Task: estimate the transition-state theory on optB88-vdW//r2SCAN+rVV10 (no better than guessing on published processes) result for the initial uptake of bis(ethylcyclopentadienyl)ruthenium after the inhibitor benzotriazole (100 Pa; a full layer wherever it stays) on bare TiN(100) versus amorphous Si3N4 with 4.3 NH2 and 4.3 NH per nm² (precursor at 10 Pa) (remark: r2SCAN+rVV10 missed its lab check on sticking probabilities; first steps on ideal surfaces, not a film's selectivity; one patch of a glass that a learned potential made; the slab has a lower form; this approach missed its lab check on selectivity; uptake on Si3N4 may be too low; uptake on TiN(100) may be too low).
Answer: base-10 logarithm of the TiN(100)-to-Si3N4 uptake rate ratio at 150 °C 13.7, base-10 logarithm of the TiN(100)-to-Si3N4 uptake rate ratio at 250 °C 11.2 and base-10 logarithm of the TiN(100)-to-Si3N4 uptake rate ratio at 350 °C 9.5